First-principles data

Calculations on the band of the Si-O stretch of OH bonded to Si (mixed with the bend of OH bonded to Si; the lower in wavenumber of 2 such; one mode per cell) at the reacting site after the step H2O(g) → OH* + H* (at the two atoms of one dimer (bare Si and bare Si)) on bare Si(001) slab with the (2×1) reconstruction (in-plane cell area of 2.4 nm²) with PBEsol (remark: not checked against measurements; the product may have lower forms; rough, from few k-points) yield an in-plane IR intensity per cell (x + y) of 190 km/mol.

With PBEsol, we obtain for the band of the C-C stretch of CH bonded to two C and Hf (mixed with the bend of CH bonded to two C and Hf; the highest in wavenumber of 3 such; one mode per cell) at the reacting site after the step N-H* + Hf(MeCp)2Me(OMe) → N-Hf(MeCp)2(OMe)* + CH4 on β-Si3N4(0001) with NH2 and NH coverages of 6.0 and 6.0 nm⁻² (in-plane cell area of 1.5 nm²) (remark: not checked against measurements; the product may have lower forms; rough, from few k-points) an in-plane IR intensity per cell (x + y) of 3.5 km/mol.

Calculations on the band of the umbrella of CH3 bonded to O (2 modes per cell) at the reacting site after the step O-H* + SiPh(OMe)3 → O-SiPh(OMe)2* + MeOH on α-cristobalite SiO2(101) slab bearing 4.9 single silanols (≡Si-OH) per square nanometer of surface (in-plane cell area of 1.6 nm²) with rev-vdW-DF2 (remark: not checked against measurements; the product may have lower forms) yield an IIR per cell (E ⊥ surface) of 0.9 km/mol.

Calculations on the band of the antisymmetric C-H stretch of CH3 bonded to N (one mode per cell) at the reacting site after the step SiMe3(NMe2) → SiMe3* + NMe2* on clean alpha-Al2O3 (0001) (in-plane cell area of 1.4 nm²) with r2SCAN+rVV10 (remark: not checked against measurements; the product may have lower forms) yield an IIR per cell (E ⊥ surface) of 6.4 km/mol.

With PBEsol, we obtain for the band of the N-H stretch of hydrogen-bonded NH2 bonded to Al (3 modes per cell) on NH2/NH3-terminated AlN(0001) (3:1 ratio, all surface Al atoms capped) (in-plane cell area of 1.0 nm²) (remark: not checked against measurements; the slab has an unscreened polarization field; rough, from few k-points) an in-plane IR intensity per cell (x + y) of 1300 km/mol.

Calculations on the band of the bend of OH bonded to two Hf (the higher in wavenumber of 2 such; 2 modes per cell) at the reacting site before the step O-H* + MoO2Cl2 → O-MoO2Cl* + HCl on hydroxylated monoclinic HfO2(-111) with terminal and bridging OH densities of 2.3 and 2.3 nm⁻² respectively (in-plane cell area of 1.3 nm²) with rev-vdW-DF2 (remark: not checked against measurements) yield an IIR per cell (E ⊥ surface) of 1.4 km/mol.

With PBEsol, we obtain for the band of the torsion of OH bonded to Ge (the lower in wavenumber of 2 such; one mode per cell) at the reacting site after the step O-H* + SiMe3(NMe2) → O-SiMe3* + HNMe2 on (2×1)-reconstructed Ge(100) surface with each dimer capped by one OH and one H and all OH on the same side of the row (in-plane cell area of 1.3 nm²) (remark: not checked against measurements; the product may have lower forms; rough, from few k-points) an in-plane IR intensity per cell (x + y) of 54 km/mol.

With r2SCAN+rVV10, we obtain for the band of the in-plane vibration of H bonded to three Mo (mixed with the up-and-down vibration of H bonded to three Mo; the higher in wavenumber of 2 such; one mode per cell) at the reacting site before the step Br* + H* → HBr (earlier: HBr dissociates at a bond to H) on bare molybdenum (110) substrate (in-plane cell area of 1.1 nm²) (remark: not checked against measurements) an IIR per cell (E ⊥ surface) of 0.4 km/mol.